Q: What does r2SCAN+rVV10 give for a free-standing (-111) slab of monoclinic (P21/c) ZrO2 with 6 cation layers (bare, doped with 1 Hf for Zr per 44 Å² cell, dopants in the second cation layer) (remark: not checked against measurements)?
A: The average effective coordination number of Hf is 6.8, the mean distance from Hf to its bonded neighbours is 2.129 Å, the mean Bader charge qB of hafnium is 2.66 e and the mean change of the bond vectors well away from the dopants is 0.01 Å.